First-principles data

When rhombohedral CuGd₁₅O₂₄ in R3̄ is calculated with HSE, the computed bandgap is 2.35 eV.
We ran r²SCAN on the monoclinic Y₄AlO₁₀As(101̄) surface in Cc and found that its surface energy is 1.19 J m⁻².
When Al23VTe12S24 in P1 is calculated with r²SCAN, the density is 3.18 g cm⁻³, the energy above the lowest-energy combination of other phases is 19 meV per atom and the cohesive energy (E_coh) is 4.11 eV/atom.
We ran r²SCAN on monoclinic thallium gallium disulfide and found that its density is 5.57 g cm⁻³, its energy above the lowest-energy combination of other phases is -45 meV per atom and its cohesive energy (E_coh) is 3.48 eV/atom. Experiment gives TlGaS2 (C2/c) a density of 5.72 g/cm³ (single crystal, 293 K).